Calculated properties

Q: What does DFT (PBE) give for Bi2 Mn2 O3 Se2 (space group I4/mmm, no. 139) (+3% strain applied along the [100] axis) (remark: not the ground state)?
A: The unit cell dimension c is 19.23 Å, the D_calc is 7.698 g cm⁻³, the average nearest-neighbor distance is 2.321 Å, the min. Bi–1NN distance is 2.350 Å, the longest Bi bond length in the first coordination shell is 2.393 Å and the average strain perpendicular to the loading direction is -1.076 %.

Q: What does DFT (PBE) give for Al1 Si1 Ti3 (space group Pm-3m, no. 221)?
A: The D_calc is 3.397 g cm⁻³, the average nearest-neighbor distance is 2.489 Å, the a is 4.597 Å and the ⟨dNN⟩ (Si site, 6-fold coordination) is 2.298 Å.